DFT results

At the transition-state theory on r2SCAN+rVV10 level, HfCl4 adsorbed on a full inhibitor layer of acetylacetone (enol) (bound by Hacac → C5H7O2* + ½ H2; 3.4 per nm²), less one molecule per cell, on bare (100) face of TiN (at a gas pressure of 10 Pa, in a 1.78 nm² simulation cell) (remark: not checked against measurements; it binds more strongly between the inhibitors; with estimated vibrations) shows a log10 θ_mol,eq (fractional, non-reactive) at 250 °C of -9.9.
At the transition-state theory on rev-vdW-DF2//r2SCAN+rVV10 level, TiCl4 adsorbed on a full inhibitor layer of (dimethylamino)trimethylsilane (bound by SiMe3(NMe2) → SiC5H14N* + ½ H2; 1.9 per nm²), less one molecule per cell, on bare Ru(0001) (1.57 nm² cell, gas at 10 Pa) (remark: not checked against measurements; with estimated vibrations) shows a log10 θ_mol,eq (fractional, non-reactive) at 250 °C of 0.0.
According to transition-state theory on r2SCAN+rVV10, H2 adsorbed on a full inhibitor layer of butanal (bound by butanal → C4H7O* + ½ H2; 4.0 per nm²) on W(110) (clean surface) (at a gas pressure of 10 Pa, in a 1.48 nm² simulation cell) (remark: this method missed its lab check on layers' densities and losses) has a log10 θ_mol,eq (fractional, non-reactive) at 250 °C of -8.2.
According to transition-state theory on optB88-vdW//r2SCAN+rVV10, SnCl4 adsorbed on a-Si3N4 slab terminated by NH2 (4.3 nm⁻²) and NH (4.3 nm⁻²) (at a gas pressure of 10 Pa, in a 1.16 nm² simulation cell) (remark: not checked against measurements; one patch of a glass that a learned potential made; the slab has a lower form) has a log10 θ_mol,eq (fractional, non-reactive) at 250 °C of -0.2.
According to transition-state theory on HSE06-D3(BJ)//r2SCAN+rVV10, MoCl5 adsorbed on a full inhibitor layer of CF3COOH (bound by CF3COOH + OH* → C2O2F3* + H2O; 3.4 per nm²) on OH-terminated amorphous SiO2 (4.1 OH nm⁻²) (at a gas pressure of 10 Pa, in a 1.45 nm² simulation cell) (remark: not checked against measurements; one patch of a glass that a learned potential made; the slab has a lower form; with estimated vibrations) has a log10 θ_mol,eq (fractional, non-reactive) at 400 °C of -9.7.
At the transition-state theory on r2SCAN+rVV10 level, tricarbonyl(trimethylenemethane)ruthenium adsorbed on a full inhibitor layer of bis(dimethylamino)dimethylsilane (bound by SiMe2(NMe2)2 + H* → SiC4H12N* + C2H7N; 1.8 per nm²) on OH-terminated amorphous Al2O3 (7.2 OH nm⁻²) (at a gas pressure of 10 Pa, in a 1.11 nm² simulation cell) (remark: not checked against measurements; one patch of a glass that a learned potential made; the slab has a lower form; with estimated vibrations) shows a log10 θ_mol,eq (fractional, non-reactive) at 250 °C of -9.2.
According to transition-state theory on ωB97M-V//r2SCAN+rVV10, (cyclopentadienyl)tris(dimethylamido)hafnium adsorbed on a full inhibitor layer of 3-hexyne (bound by hexyne + H* → C6H11*; 2.5 per nm²), less one molecule per cell, on amorphous HfO2 with 6.7 OH per nm² (1.19 nm² cell, gas at 10 Pa) (remark: not checked against measurements; one patch of a glass that a learned potential made; with estimated vibrations) has a log10 θ_mol,eq (fractional, non-reactive) at 250 °C of -4.3.
According to transition-state theory on optB88-vdW//r2SCAN+rVV10, tricarbonyl(trimethylenemethane)ruthenium adsorbed on a full inhibitor layer of aniline (bound by aniline + OH* → C6H6N* + H2O; 2.3 per nm²) on hydroxylated (-111) surface of monoclinic ZrO2, with 4.5 bridging OH groups per nm² (at a gas pressure of 10 Pa, in a 1.33 nm² simulation cell) (remark: not checked against measurements; with estimated vibrations) has a log10 θ_mol,eq (fractional, non-reactive) at 250 °C of -3.9.
At the transition-state theory on r2SCAN+rVV10 level, tetrakis(dimethylamido)hafnium adsorbed on a full inhibitor layer of butanal (bound by butanal → C4H7O* + H*; 3.8 per nm²), less one molecule per cell, on bare C54-phase TiSi2(001) (at a gas pressure of 10 Pa, in a 1.57 nm² simulation cell) (remark: not checked against measurements; the inhibitors move aside, over an unknown barrier; the slab has a lower form; with estimated vibrations) shows a log10 θ_mol,eq (fractional, non-reactive) at 250 °C of -5.2.
At the transition-state theory on rev-vdW-DF2//r2SCAN+rVV10 level, MoOCl4 adsorbed on 4H-SiC(0001), with one H on each top Si atom (0.98 nm² cell, gas at 10 Pa) (remark: not checked against measurements; an electron probably moves on adsorption; on the hexagonally stacked one of this polytype's two terraces) shows a log10 θ_mol,eq (fractional, non-reactive) at 250 °C of -9.7.
At the transition-state theory on rev-vdW-DF2//r2SCAN+rVV10 level, dichlorobis(cyclopentadienyl)hafnium adsorbed on a full inhibitor layer of butanethiol (bound by BuSH → C4H9S* + ½ H2; 6.1 per nm²), less one molecule per cell, on Cu(111) (clean surface) (at a gas pressure of 10 Pa, in a 1.48 nm² simulation cell) (remark: not checked against measurements; with estimated vibrations) shows a log10 θ_mol,eq (fractional, non-reactive) at 250 °C of -9.5.
According to transition-state theory on r2SCAN+rVV10, bis(cyclopentadienyl)dihydridomolybdenum adsorbed on a full inhibitor layer of acetic acid (bound by AcOH → C2H3O* + O* + ½ H2; 3.9 per nm²) on Mo(110) (clean surface) (at a gas pressure of 10 Pa, in a 1.54 nm² simulation cell) (remark: not checked against measurements; with estimated vibrations) has a log10 θ_mol,eq (fractional, non-reactive) at 250 °C of -11.5.
According to transition-state theory on HSE06-D3(BJ)//r2SCAN+rVV10, MoO2Cl2 adsorbed on a full inhibitor layer of trimethoxy(propyl)silane (bound by Si(nPr)(OMe)3 + H* → SiC5H13O2* + CH4O; 2.0 per nm²), less one molecule per cell, on OH-terminated amorphous TiO2 (4.1 OH nm⁻²) (at a gas pressure of 10 Pa, in a 1.46 nm² simulation cell) (remark: not checked against measurements; one patch of a glass that a learned potential made; with estimated vibrations) has a log10 θ_mol,eq (fractional, non-reactive) at 400 °C of -2.4.
At the transition-state theory on ωB97M-V//r2SCAN+rVV10 level, dicarbonyl(cyclopentadienyl)(ethyl)ruthenium adsorbed on Si(100)-2×1:H, with a single H on every dimer atom (at a gas pressure of 10 Pa, in a 1.18 nm² simulation cell) (remark: not checked against measurements) shows a log10 θ_mol,eq (fractional, non-reactive) at 250 °C of -8.4.
According to transition-state theory on HSE06-D3(BJ)//r2SCAN+rVV10, bis(ethylcyclopentadienyl)ruthenium adsorbed on amorphous Ta2O5 with 4.7 OH per nm² (1.27 nm² cell, gas at 10 Pa) (remark: not checked against measurements; one patch of a glass that a learned potential made; the slab has a lower form) has a log10 θ_mol,eq (fractional, non-reactive) at 250 °C of -0.1.